First-principles data

Task: estimate the RPBE//r²SCAN+rVV10 result for the reaction Ca(Me2amd)* + F* → Ca vacancy + CaF(Me2amd)(g) (Me2amd = N,N'-dimethylacetamidinate) at a top Ca atom (originally bonded to 7 F) on CaF2(111) (1.52 nm² cell) (remark: not checked against measurements).
Answer: desorption energy of the etch product 3.12 eV

Task: estimate the ωB97M-V//r²SCAN+rVV10 result for the reaction YCl3(TMEDA)* + 3 H* (on O) → Y vacancy holding 3 H + YCl3(TMEDA)(g) (TMEDA = tetramethylethylenediamine) at a top Y atom (originally bonded to 5 O) on bare bixbyite Y2O3(111) (1.94 nm² cell) (remark: not checked against measurements; a state may be metastable).
Answer: desorption energy of the etch product 6.57 eV

Q: What does HSE06-D3(BJ)//r²SCAN+rVV10 give for the reaction Co(NMe2)* + Cl* → CoCl(NMe2)(g) at the added Co atom (originally bonded to 4 Cl) on CoCl2(10-14) with an extra CoCl2 formula unit (surface unit cell of 1.49 nm²) (remark: not checked against measurements)?
A: The desorption energy of the etch product is 1.94 eV.

Q: What does ωB97M-V//r²SCAN+rVV10 give for the reaction FeCl2* + F* → Fe vacancy + FeFCl2(g) at a top Fe atom (originally bonded to 5 F) on 5-coordinated surface site of FeF3 (01-12) (surface unit cell of 1.33 nm²) (remark: not checked against measurements; a state may be metastable)?
A: The desorption energy of the etch product is 4.27 eV.

Q: What does r²SCAN+rVV10 give for the reaction AlCl3(CH3CN)2* + 3 H* (on O) → Al vacancy holding 3 H + AlCl3(CH3CN)2(g) at a top Al atom (originally bonded to 3 O) on unmodified α-Al2O3(0001) surface (surface unit cell of 1.37 nm²) (remark: not checked against measurements; a state may be metastable; crowded by its periodic images)?
A: The desorption energy of the etch product is 3.17 eV.

Q: What does r²SCAN+rVV10 give for the reaction Cd(NH3)* + 2 F* → Cd vacancy + CdF2(NH3)(g) at a top Cd atom (originally bonded to 7 F) on CdF2(111) (surface unit cell of 1.50 nm²) (remark: not checked against measurements)?
A: The desorption energy of the etch product is 5.03 eV.

Q: What does HSE06-D3(BJ)//r²SCAN+rVV10 give for the reaction Sn(tfac)4* + 4 H* (on O) → Sn vacancy holding 4 H + Sn(tfac)4(g) (tfac = trifluoroacetylacetonate) at a top Sn atom (originally bonded to 5 O) on bare r-SnO2(110) (r = rutile) (surface unit cell of 1.29 nm²) (remark: not checked against measurements; a state may be metastable; crowded by its periodic images; sensitive to the slab's thickness)?
A: The desorption energy of the etch product is 3.42 eV.

Task: estimate the ωB97M-V//r²SCAN+rVV10 result for the reaction HfH* + 3 F* → Hf vacancy + HfHF3(g) at a top Hf atom (originally bonded to 6 F; already out on the surface, 6.3 Å from its lattice site) on surface-fluorinated monoclinic HfO2(-111) (F coverage: 18.3 atoms/nm²) (1.31 nm² supercell with the surface rebuilt) (remark: not checked against measurements; the surface has many rebuilt forms, and lower ones may exist; the surface is metastable, as it has a lower form).
Answer: desorption energy of the etch product 2.29 eV

Task: estimate the rev-vdW-DF2//r²SCAN+rVV10 result for the reaction MgI2* → Mg vacancy + MgI2(g) at a top Mg atom (originally bonded to 5 F) on MgF2(110) (surface unit cell of 1.58 nm²) (remark: not checked against measurements; a state may be metastable).
Answer: desorption energy of the etch product 3.05 eV

Task: estimate the HSE06-D3(BJ)//r²SCAN+rVV10 result for the reaction Zr(OCH3)4* → Zr vacancy + Zr(OCH3)4(g) at a top Zr atom (originally bonded to 6 F) on ZrF4 (amorphous) (surface unit cell of 1.39 nm²) (remark: not checked against measurements; a state may be metastable; one site of one small amorphous model).
Answer: desorption energy of the etch product 3.34 eV

Q: What does rev-vdW-DF2//r²SCAN+rVV10 give for the reaction Ni(HCOO)2* → Ni(HCOO)2(g) at the added Ni atom (originally bonded to 3 Ni) on Ni(111) with one atom added on the surface (surface unit cell of 1.30 nm²) (remark: not checked against measurements; a state may be metastable; another spin state is close in energy)?
A: The desorption energy of the etch product is 2.96 eV.

Task: estimate the ωB97M-V//r²SCAN+rVV10 result for the reaction In(OH)* + 2 F* → In vacancy + InF2(OH)(g) at a top In atom (originally bonded to 6 F) on InF3(01-12) (surface unit cell of 1.17 nm²) (remark: not checked against measurements).
Answer: desorption energy of the etch product 5.06 eV